Computed values

We ran r²SCAN with HSE06 band edges on the 4H-SiC(000-1)–ReB2 interface (remark: this method failed its lab check) and found that its Schottky barrier Φn is 1.05 eV and its Schottky barrier Φp is 2.09 eV.
When monolayer α-In2Se3 (tetrahedral In down) on Ru(10-11) is calculated with r²SCAN+rVV10 with HSE06 band edges (remark: the sheet didn't stay whole; this method failed a lab check: a barrier's change between two contacts, against spectra), the Schottky barrier Φn is 0.35 eV and the Schottky barrier Φp is 1.187 eV.
When Sc5Sn3 on Ge(110) is calculated with r2SCAN meta-GGA, the specific interfacial energy is -0.83 J/m².
We ran r²SCAN+rVV10 on δ-NbN(100)/rhombohedral InGaZnO4(11-20) and found that its shortest distance across the interface is 2.03 Å and its interfacial dipole energy is -0.91 eV.
When crystalline Hf3Zr in contact with amorphous HfSiO4, with 4.5 O/nm² at the interface is calculated with r2SCAN meta-GGA (remark: a learned potential made the glass), the vacuum work function of the separated metal slab is 3.840 eV and the W_sep (unrelaxed) is 2.102 J/m².
When a rock-salt MgO(100)/orthorhombic BaZnF4(010) heterostructure is calculated with r²SCAN+rVV10 with HSE06 band edges, the hole barrier from the film into the substrate is 3.18 eV and the electron barrier from the substrate into the film is 2.71 eV.
When hexagonal ZrNi3(10-10)/trigonal ZrSe2(0001) is calculated with r²SCAN+rVV10 (remark: this method failed a lab check: work of separation), the interfacial work of separation is 1.63 J/m².
We ran r²SCAN+rVV10 on monoclinic BiO2(100)/4H SiC(11-20) and found that its interfacial work of separation is 1.79 J/m², its shortest distance across the interface is 1.63 Å and its interfacial dipole energy is -1.53 eV.
When a cubic CsCl(100)/emplectite BiCuS2(001) heterostructure is calculated with r²SCAN+rVV10 with HSE06 band edges, the hole barrier from the film into the substrate is -2.75 eV and the electron barrier from the substrate into the film is 2.64 eV.
We ran r²SCAN with HSE06 band edges on the Ge(111)–Mg2Y interface (remark: this method failed its lab check) and found that its Schottky barrier Φn is 0.33 eV and its Schottky barrier Φp is 0.32 eV.
When cubic CdSe(100)/hexagonal GdInO3(10-10) is calculated with r²SCAN+rVV10, the interfacial work of separation is 1.07 J/m², the shortest distance across the interface is 2.17 Å and the interfacial dipole energy is 0.93 eV.
We ran r2SCAN meta-GGA on TiN(001)/Si(001) interface with W substituted for Ti (1.35×10¹⁴/cm²) (remark: an idealized interface; this method failed its lab check) and found that its n-type SBH modulation by the interfacial dopant, relative to the undoped contact is -0.02 eV.
When fcc Al(111)/orthorhombic TiGe2(111) is calculated with r²SCAN+rVV10, the interfacial work of separation is 1.61 J/m², the shortest distance across the interface is 2.41 Å and the contact potential difference (CPD) is -0.31 eV.
We ran a dielectric-dependent hybrid+SOC on the SrTi0.5Zr0.5O3/KSb0.75Nb0.25O3 interface grown on KSb0.75Nb0.25O3(001) and found that its hole barrier from the first layer into the second layer is 0.455 eV, its theoretical bandgap of the first layer is 4.572 eV and its theoretical bandgap of the second layer is 3.201 eV.
When largely disordered La in contact with amorphous ZrO2, with 7 O/nm² at the interface is calculated with r2SCAN meta-GGA (remark: a learned potential made the glass; this method failed its lab check), the effective metal work function is 3.614 eV.
When cubic YZn(110)/zircon-type CaCrO4(101) is calculated with r²SCAN+rVV10, the shortest distance across the interface is 2.03 Å and the interfacial dipole energy is -2.83 eV.
We ran r²SCAN+rVV10 with HSE06 band edges on P63mc MoN(10-10) on Pm-3m KZnF3(100) (remark: this method failed a lab check: a barrier's change between two metals on one substrate) and found that its Schottky barrier Φn is 1.55 eV and its Schottky barrier Φp is 4.82 eV.
We ran r²SCAN with HSE06 band edges on Hf3Zn in contact with amorphous HfO2 (remark: a learned potential made the glass; doubtful) and found that its Schottky barrier Φp is 4.316 eV.
We ran r²SCAN with HSE06 band edges on the c-BN(001)–TiAl3 interface (remark: this method failed its lab check) and found that its Schottky barrier Φn is 3.41 eV and its Schottky barrier Φp is 2.37 eV.
We ran r²SCAN+rVV10 with HSE06 band edges on P41212 TeO2(101) on Pbcn AlTaO4(010) and found that its hole barrier from the film into the substrate is 0.06 eV and its electron barrier from the substrate into the film is -0.80 eV.
When orthorhombic Sc2Se3(001)/cubic Bi2Sn2O7(110) is calculated with r²SCAN+rVV10, the interfacial work of separation is 0.75 J/m², the shortest distance across the interface is 1.99 Å and the interfacial dipole energy is 0.50 eV.
We ran r²SCAN+rVV10 with HSE06 band edges on Cr(110) bonded to 4H-type SiC(11−20) and found that its Schottky barrier Φn is 1.37 eV. Experimentally, Cr on SiC has a Schottky barrier for electrons of 1.2 eV (300 K, n-type, highest reported value).
We ran HSE06+SOC on the AlAs/Ge0.96875Si0.03125 interface grown on GaAs(110) (remark: this method failed a lab check: barrier for electrons) and found that its electron barrier from the first layer into the second layer is -0.002 eV.
When the CdTe(110)–RuO2 interface is calculated with r2SCAN meta-GGA, the specific interfacial energy is 0.08 J/m².